Computed values

InP (space group #216), pulled along [100] under a steady isostatic pressure of 4 GPa, otherwise free to deform, stress and strain zeroed after pressurization / RPBE / σ<sub>true</sub> at 15% tensile strain 10.3 GPa / σ<sub>true</sub> at 17.5% tensile strain 12.2 GPa / σ<sub>true</sub> at 20% tensile strain 14.0 GPa / σ<sub>true</sub> at 22.5% tensile strain 15.6 GPa / σ<sub>true</sub> at 25% tensile strain 17.0 GPa
SiHOCH(CH2N(CH3)2)(CH3) adsorbed on Ni/Si-terminated NiSi(111) / optB88-vdW//rev-vdW-DF2 (remark: the same calculation in rev-vdW-DF2 missed its lab check; the surface itself rearranges) / formation energy with respect to gaseous CH<sub>4</sub>, NH<sub>3</sub>, H<sub>2</sub>O, SiH<sub>4</sub> and H<sub>2</sub> 2.36 eV
CH<sub>3</sub>CH* → CH<sub>3</sub>* + CH* on Si-terminated tetragonal MoSi<sub>2</sub>(112) / harmonic transition-state theory on r2SCAN+rVV10//rev-vdW-DF2 (remark: the same calculation in rev-vdW-DF2 missed its lab check on barriers) / base-10 logarithm of the forward reaction rate constant in s⁻¹ at 200 °C -6.3 / base-10 logarithm of the forward reaction rate constant in s⁻¹ at 300 °C -2.9 / base-10 logarithm of the forward reaction rate constant in s⁻¹ at 400 °C -0.5
gas-phase reaction CoCp(CO) + cyclo[NHSiH2NHSiH2] → CoH(cyclo[NSiH2NHSiH2])Cp(CO), second reactant: a molecular model of a silazane ring of two Si; surface modeled: silicon nitride / ωB97X-D3(BJ) (remark: a structure keeps a stray imaginary mode) / S(TS) − S(separated reactants) at 298 K and 1 bar on the triplet path -155.8 J/(mol K) / ZPE correction to ΔH‡ (triplet surface, relative to separated reactants) -12.1 kJ/mol
MoCl<sub>4</sub> + (CH<sub>3</sub>)<sub>3</sub>CNH<sub>2</sub> → Mo((CH<sub>3</sub>)<sub>3</sub>CNH)Cl<sub>3</sub> + HCl (protonolysis, gas phase) / PBE0-D3(BJ)//ωB97X-D3(BJ) (remark: the same calculation in ωB97M-V missed its lab check on transition metals' reaction enthalpies) / enthalpy of reaction at 298 K 8.0 kJ/mol
gas-phase dissociative ionization e⁻ + AlHPh → AlPh⁺ + H + 2 e⁻ / PBE0-D3(BJ)//ωB97X-D3(BJ) (remark: not checked against measurements) / minimum energy thermochemically required for the reaction at 0 K 9.43 eV
2L WS<sub>2</sub> (R-type, AbA BcB → AbA CaC sliding), layers pressed together at 8 GPa, registry given from bottom to top, anions as capital letters / rev-vdW-DF2 (remark: the same calculation in r2SCAN+rVV10 missed its lab check; sensitive to the choice of valence shells) / shear soliton width (Frenkel-Kontorova model) 2.14 nm
TiN(100) surface, no adsorbates or surface termination groups, reaction Hf(NEtMe)4 → Hf(NEtMe)3* + NEtMe* (dissociative adsorption), 1.16 nm² surface cell / r2SCAN+rVV10 / zero-point vibrational energy (ZPVE) correction to the reaction energy of the product relative to the separated reactants 0.00 eV
I atom transfer from adsorbed SiHI to the Si-terminated Mo<sub>3</sub>Si(110) surface, leaving SiH* / rev-vdW-DF2 (remark: not checked against measurements) / Δ<sub>r</sub>E for separately adsorbed species -0.19 eV
interstitial C at the coincidence interface of Al3Sc(111) with two sheets of graphene, 1 solute per 0.87 nm², 3:16 surface-cell coincidence, twist 30°, graphene strain 1.8% and 1.8% / r2SCAN+rVV10 (remark: not checked against measurements; an idealized interface, with no sites tried inside the graphene) / segregation energy at the most stable site, relative to an interstitial site in bulk Al<sub>3</sub>Sc (negative = favourable) -0.64 eV
Lu<sub>3</sub>SnC (space group #221), geometry optimized at the r²SCAN level / PBEsol + Boltzmann transport with a constant mean free path (remark: the same calculation in r2SCAN missed its lab check) / ordinary R<sub>H</sub> at 295 K (low-field limit, negative if electron-like) -6.79 ×10⁻¹⁰ m³/C
Rh (space group #225), Rh-site W impurity at the 60° dislocation (b = 1/2⟨110⟩), b = 1/2⟨110⟩, line direction ⟨110⟩, slip plane (111), defect spacing of 8.0 Å along the line / RPBE on PBEsol geometries (remark: the same calculation in r2SCAN missed its lab check in other metals) / defect–dislocation interaction energy, with attraction counted as positive 0.24 eV
amorphous InGaZnO4 of low density (5.53 g/cm³), In atom (with a share of the trapped electrons; neighbours O at 2.16, 2.23, 2.28 and 2.42 Å; nearest metal In at 2.86 Å; 3.99 Å from the defect) at interstitial H (charge -1; as a hydroxyl; nearest metals Zn at 2.5 Å, Zn at 2.5 Å, In at 2.6 Å, Ga at 2.7 Å and Ga at 2.9 Å) / r2SCAN (remark: not checked against measurements; a learned potential made the glass; metals trap two of the electrons, and in HSE06 such forms are almost never as stable as charge +1; without the cell's charged background, about 0.2 eV higher per unit of positive charge; with the core hole its sign may differ) / initial-state In 1s binding energy relative to the average for indium in the defect-free film 0.64 eV / change in the atom's initial-state In 1s binding energy on introducing the defect 0.24 eV
4H-SiC (space group #186), Rh replacing Si (Rh<sub>Si</sub>), Si(h) site, total magnetization 0 μ_B (q = +1) and 1 μ_B (q = 0) / DD-r2SCAN / configuration coordinate displacement ΔQ for the +1/0 transition 0.72 amu^½ Å / ΔR<sub>max</sub> between charge states +1 and 0 0.10 Å
Mo(C2H4)Cp2Cl adsorbed on Mo(110) / optB88-vdW//rev-vdW-DF2 (remark: the same calculation in rev-vdW-DF2 missed its lab check; some starts fell apart, so it may be short-lived) / formation energy relative to Mo(s), CH<sub>4</sub>(g), HCl(g) and H<sub>2</sub>(g) 7.31 eV
amorphous Si3N4 with 4.3 NH2 and 4.3 NH per nm², reaction N-H* + HfCl4 → N-HfCl3* + HCl at a full inhibitor layer of 1,2,4-triazole (bound by triazole + NH2* → C2H2N3* + NH3; 3.4 per nm²), 1.16 nm² cell / rev-vdW-DF2//r2SCAN+rVV10 (remark: not checked against measurements; its edge-sharing tetrahedra may be unusually reactive; one patch of a glass that a learned potential made; the slab has a lower form) / transition-state energy referenced to the reactants at infinite separation 0.61 eV / activation barrier from the adsorbed state 1.96 eV / E<sub>TS</sub>(inhibited) − E<sub>TS</sub>(uninhibited), each at its best site 1.68 eV / reaction energy from the separated reactants to the adsorbed products 0.09 eV / reaction energy between isolated reactants and isolated products 0.42 eV
dissociative ionization of gaseous SiBrI<sub>2</sub> into SiBrI + I⁺ + 2 e⁻ by electron impact / PBE0-D3(BJ)//ωB97X-D3(BJ) (remark: not checked against measurements) / minimum energy thermochemically required for the reaction at 0 K 12.08 eV
elementary step CH<sub>3</sub>N(C)CH<sub>2</sub>CH<sub>2</sub>N(CH)CH<sub>3</sub>* → CH<sub>3</sub>N(C)CH<sub>2</sub>CH<sub>2</sub>NCH<sub>3</sub>* + CH* on NiAl(110) with mixed Al/Ni termination / RPBE//rev-vdW-DF2 (remark: not checked against measurements) / Δ<sub>r</sub>E for separately adsorbed species -0.05 eV
initially bare Ir(111), after adsorbing 5.2 H per nm², 0.76 nm² cell / r2SCAN+rVV10 / mean atoms-in-molecules (AIM) charge by Bader partitioning for added H with Ir coordination number 1 -0.06 e / average H-Ir distance for added H with 1 bonded Ir neighbors 1.584 Å
the gas-phase dissociative ionization e⁻ + Hf(SiMe3)Cl3 → HfCl3 + SiMe3⁺ + 2 e⁻ / PBE0-D3(BJ)//ωB97X-D3(BJ) (remark: not checked against measurements) / minimum energy thermochemically required for the reaction at 0 K 8.89 eV
a C dangling bond (backed by three C, a C on a Si site of the top layer) with P in place of the C near the interface of SiO2 on the polar faces of 4H-SiC (model 4), 1.1 Å into the 4H-SiC from interface 1, the Si face, (0001), of 4H-SiC against SiO2 / TASK (remark: one site in one model; one charge is only metastable; the same calculation in HSE06 missed its lab check) / thermodynamic charge-state transition energy (+2/+1) measured from the valence band top of 4H-SiC -0.44 eV
Si<sub>3</sub>H<sub>8</sub> on the Si-terminated (10-12) surface of TaSi<sub>2</sub> precovered with 6.5 I/nm², surface cell area 1.53 nm² / RPBE//rev-vdW-DF2 (remark: the same calculation in rev-vdW-DF2 missed its lab check on clean surfaces; the surface itself rearranges; an adsorbed state may be short-lived; it may split as it lands; the search may have missed a lower arrangement of the layer) / surface binding energy of the adsorbate, E<sub>b</sub> (negative if bound) 0.21 eV
the gas-phase dissociation SiMe2I⁻ → SiMeI + CH3⁻ / ωB97M-V//ωB97X-D3(BJ) (remark: not checked against measurements) / D(0 K) 4.17 eV
ZrSi (space group #63), 0.2 at% Si above stoichiometry / RPBE + dilute-defect thermodynamics (remark: the same calculation in r2SCAN missed its lab check on diffusion in compounds; a lower path may exist) / Q<sub>eff</sub> for Si vacancy-mediated diffusion, ∥ b, 300 °C (E<sub>f</sub> + E<sub>m</sub>) 8.29 eV / Q<sub>eff</sub> for Zr vacancy-mediated diffusion, ∥ b, 300 °C (E<sub>f</sub> + E<sub>m</sub>) 5.15 eV / E<sub>a</sub> = E<sub>f</sub> + E<sub>m</sub> for diffusion along [010] mediated by Si antisite-vacancy pairs at 300 °C, effective value 3.58 eV / E<sub>a</sub> = E<sub>f</sub> + E<sub>m</sub> for diffusion along [010] mediated by Zr antisite-vacancy pairs at 300 °C, effective value 13.87 eV / effective diffusion activation energy parallel to b at 300 °C, divacancy mechanism, including formation and migration terms 6.35 eV / Q<sub>eff</sub> for Si interstitial-mediated diffusion, ∥ b, 300 °C (E<sub>f</sub> + E<sub>m</sub>) 5.40 eV